Simulation summary

Q: What does r2SCAN meta-GGA give for hexagonal Ti3Rh2In3 (P-62m, No. 189)?
A: The mean density of states in a window of roughly ±0.2 eV centred on EF is 0.487 states/eV per atom.

Q: What does GGA-PBEsol give for monoclinic Nb2S5 (C2/m, No. 12)?
A: The density ρ is 3.564 g/cm3, the average nearest-neighbor distance is 2.320 angstrom, the a-axis length is 33.63 angstrom, the b is 4.633 angstrom, the cell length c is 20.41 angstrom and the β (conventional cell) is 125.8 °.